Computed values

* amorphous carbon-doped silicon oxide (SiCOH) with a methyl/Si molar ratio of unity (represented by Si$_{22}$C$_{22}$O$_{33}$H$_{66}$), one NH3 molecule, lowest-energy solute site in one amorphous cell, centred 2.46 Å from the nearest atom of the solute-free host, minimum solute–host separation r(H–O) = 2.27 Å: PBE0-D3(BJ) on r2SCAN+rVV10 geometries (remark: not checked against measurements; the glass is a bond-switching model) solution energy (from the free gas, negative if bound) -0.36 eV
* TiAl$_3$ in I4/mmm, Ge$_\text{Ti}$ defect: r2SCAN (remark: not checked against measurements) solution energy (against bulk Ge and bulk Ti) 3.11 eV
* TiSi2 in Fddd, interstitial Fe: PBEsol on r2SCAN geometries (remark: not checked against measurements) solution energy (against bulk Fe) 1.30 eV
* TiC in Fm$\bar{3}$m, Ru$_\text{i}$ defect: optB86b-vdW on r2SCAN geometries (remark: not checked against measurements) solution energy (against bulk Ru) 7.72 eV
* ZrC in Fm$\bar{3}$m, Ru$_\text{Zr}$ defect, chemical-potential range limited by precipitation of the pure elements or by vacancies forming spontaneously, without other compounds as competing phases: RPBE on r2SCAN geometries (remark: not checked against measurements) solution energy (Zr-rich, Ru from bulk Ru) 3.10 eV, solution energy (C-rich, Ru from bulk Ru) 2.23 eV
* organosilicate glass (SiCOH) with two methyl groups to three Si (modelled as Si27C18O45H54), one CO molecule, at one cell's lowest site, centred 2.99 Å from the nearest atom of the undisturbed glass, closest contact C to H 2.83 Å: PBE0-D3(BJ) on r2SCAN+rVV10 geometries (remark: not checked against measurements; the glass is a bond-switching model) solution energy (from the free gas, negative if bound) -0.31 eV
* WC in P-6m2, Mg on W's site, rich limits set by the pure elements or spontaneous vacancies, ignoring other compounds: r2SCAN (remark: not checked against measurements; may not be converged with the cell's size) solution energy (W-rich, Mg from bulk Mg) 4.07 eV, solution energy (C-rich, Mg from bulk Mg) 3.61 eV
* a-Al$_3$O$_3$N, one Ar atom, lowest-energy solute site in one amorphous cell, centred 2.48 Å from the nearest atom of the solute-free host, minimum solute–host separation r(Ar–O) = 2.71 Å: r2SCAN on r2SCAN+rVV10 geometries (remark: not checked against measurements; a learned potential made the glass) solution energy (from the free gas, negative if bound) 1.26 eV
* Co in Fm-3m, interstitial F, ferromagnetic, most stable site, F taken from HF with release of H2: PBEsol on rescaled RPBE geometries (remark: not checked against measurements) solution energy (without zero-point energy) 4.29 eV, solution energy (with zero-point energy from RPBE) 4.26 eV
* interstitial La atom in amorphous SiOC with 9% C and no H, net charge +3, Fermi energy at midgap, cell average over ground-state sites: HSE06 on r2SCAN geometries (remark: not checked against measurements; the glass is a bond-switching model) solution energy (against a free La atom) -4.57 eV
* phosphosilicate glass (PSG) with P:Si = 1:8 (Si$_{32}$P$_4$O$_{74}$ model), one N2 molecule, lowest-energy solute site in one amorphous cell, centred 3.13 Å from the nearest atom of the solute-free host, minimum solute–host separation r(N–O) = 3.08 Å: r2SCAN on r2SCAN+rVV10 geometries (remark: not checked against measurements; the glass is a bond-switching model) solution energy (from the free gas, negative if bound) -0.04 eV
* interstitial Rh impurity in hydrogenated silicon nitride dielectric (amorphous SiN:H, [H] = 20 at.%), charge state 0, ground-state site in each structural model, averaged over models: r2SCAN (remark: not checked against measurements; the glass is a bond-switching model; the glass settled further in some cells; the guest binds to a flaw of the glass in some cells) solution energy (against bulk Rh) 1.62 eV, solution energy (against a free Rh atom) -3.78 eV
* Nb$_2$N in P$\bar{3}$1m, Ag$_\text{Nb}$ defect, chemical-potential range limited by precipitation of the pure elements or by vacancies forming spontaneously, without other compounds as competing phases: RPBE on r2SCAN geometries (remark: not checked against measurements) solution energy (Nb-rich, Ag from bulk Ag) 3.18 eV, solution energy (N-rich, Ag from bulk Ag) 1.96 eV
* PtAl$_2$ in Fm$\bar{3}$m, chlorine trapped by the platinum vacancy, chlorine absorbed from gaseous Cl$_2$ at a site bordered by 8 Al, counting the cost of creating the vacancy by moving one Pt to its elemental phase: r2SCAN (remark: not checked against measurements) solution energy (without zero-point energy) 2.08 eV, solution energy (with zero-point energy) 2.08 eV
* amorphous WN with one added V atom, seeded in the largest open-volume sites and relaxed, site-averaged: r2SCAN (remark: not checked against measurements; a learned potential made the glass) solution energy (against bulk V) -1.13 eV
* a-Si$_4$O$_5$N$_2$, one H2O molecule, lowest-energy solute site in one amorphous cell, centred 2.66 Å from the nearest atom of the solute-free host, minimum solute–host separation r(H–O) = 2.11 Å: r2SCAN on r2SCAN+rVV10 geometries (remark: not checked against measurements; a learned potential made the glass; for the intact gas, which may also react with the glass) solution energy (from the free gas, negative if bound) -0.48 eV